Simulation summary

At the r2SCAN+U level, monoclinic Mo2 O7 Si2 [C2/m] shows a shear modulus of elasticity of 73 GPa and an E-modulus of 193 GPa.
At the DFT-r2SCAN level, tetragonal As2 Ge3 Si4 Zn1 [I-4m2] shows a shear modulus of elasticity of 56 GPa and an E-modulus of 137 GPa.
According to DFT-PBEsol, trigonal As1 Sc4 Se3 [P-3m1] has a shear modulus of elasticity of 56 GPa and an E-modulus of 140 GPa.
According to DFT-r2SCAN, CuBe2BS4 [I-4] has a shear modulus of elasticity of 68 GPa and an E-modulus of 170 GPa.
According to DFT-PBEsol, hexagonal La2 Y1 [P63/mcm] has a shear modulus of elasticity of 19 GPa and an E-modulus of 47 GPa.
According to r2SCAN+rVV10, tetragonal B2 Be1 Se4 [I-4] has a shear modulus of elasticity of 63 GPa and an E-modulus of 151 GPa.
At the DFT-r2SCAN level, trigonal Cd1 Mo2 N4 Zn1 [P-3m1] shows a shear modulus of elasticity of 101 GPa and an E-modulus of 267 GPa.
At the r2SCAN+rVV10 level, orthorhombic Cu2 Ge1 Se1 Te2 [Imm2] shows a shear modulus of elasticity of 25 GPa and an E-modulus of 67 GPa.
According to r2SCAN+rVV10, NaLiPbSnBi6 [P21/m] has a shear modulus of elasticity of 12 GPa and an E-modulus of 32 GPa.
According to r2SCAN+rVV10, AgP3Se6 [C2] has a shear modulus of elasticity of 12 GPa and an E-modulus of 30 GPa.
According to r2SCAN+rVV10, monoclinic In4 N6 Sn1 Zn1 [P21] has a shear modulus of elasticity of 59 GPa and an E-modulus of 156 GPa.
At the DFT-r2SCAN level, tetragonal C1 Zr2 [P42/mnm] shows a shear modulus of elasticity of 89 GPa and an E-modulus of 226 GPa.
According to DFT-r2SCAN, Fe3Zn [Fm-3m] has a shear modulus of elasticity of 52 GPa and an E-modulus of 142 GPa.
According to r2SCAN+rVV10, tetragonal Ca1 Cu2 Na1 Sb2 [P4mm] has a shear modulus of elasticity of 26.7 GPa and an E-modulus of 68.6 GPa.
At the DFT-r2SCAN level, FeCo2B [Pnma] shows a shear modulus of elasticity of 112 GPa and an E-modulus of 290 GPa.
According to DFT-r2SCAN, trigonal Ge7 Te8 [P-3m1] has a shear modulus of elasticity of 13 GPa and an E-modulus of 33 GPa.
According to DFT (LDA), trigonal Er1 Hg3 Mg2 [P-3m1] has a shear modulus of elasticity of 22 GPa and an E-modulus of 60 GPa.
According to DFT-r2SCAN, tetragonal C1 Rh1 Y1 [P42/mmc] has a shear modulus of elasticity of 60 GPa and an E-modulus of 157 GPa.
At the DFT-r2SCAN level, orthorhombic Ir1 Ni2 [Cmcm] shows a shear modulus of elasticity of 108 GPa and an E-modulus of 283 GPa.
At the r2SCAN+U level, PbBiCrTiO6 [R3] shows a shear modulus of elasticity of 77 GPa and an E-modulus of 197 GPa.
At the DFT-PBEsol level, Pd4Au4Sb [I4/mmm] shows a shear modulus of elasticity of 38 GPa and an E-modulus of 106 GPa.
At the DFT-r2SCAN level, tetragonal Cd3 Nb1 Zr2 [P4/mmm] shows a shear modulus of elasticity of 30 GPa and an E-modulus of 81 GPa.
According to r2SCAN+rVV10, GeSb2Te [R3m] has a shear modulus of elasticity of 21 GPa and an E-modulus of 50 GPa.
At the DFT-r2SCAN level, tetragonal Mn2 Nb1 Ni4 Sb4 Ti1 [I-4] shows a shear modulus of elasticity of 65 GPa and an E-modulus of 167 GPa.